Computed values

Hg2PbSeTe2 (P3m1) by HLE17 => theoretical band-gap energy 0.32 eV
Cd3SnS4 (Pm) by PBEsol => theoretical band-gap energy 0.87 eV
Zr2Ti2O (P4/mmm), (110)-plane biaxial strain: -1.6% by PBEsol => theoretical band-gap energy 0.00 eV
CdKRbO2 (I4mm), +3% biaxial strain in (001), no Poisson relaxation by HSE06 => theoretical band-gap energy 2.95 eV
Au2VNb3 (P1) by HSE06 => theoretical band-gap energy 0.00 eV
CH3BCl5NSi (P21/m) by rVV10 => theoretical band-gap energy 4.78 eV
Mo4NbTi3 (P4/mmm) by rSCAN => theoretical band-gap energy 0.00 eV
arsenic(III) chloride (AsCl3) (R-3) by evGW0@r2SCAN => theoretical band-gap energy 7.08 eV
PbZn3S2Se2 (Cmm2) by PBEsol => theoretical band-gap energy 0.70 eV
CuPtSr2 (P63/mmc), +3% biaxial strain in (0001), no Poisson relaxation by HSE06 => theoretical band-gap energy 0.00 eV
Cs2PbF2Cl4 (I4/mmm) by SCAN => theoretical band-gap energy 2.41 eV
Mo11Nb (Immm) by PBEsol => theoretical band-gap energy 0.00 eV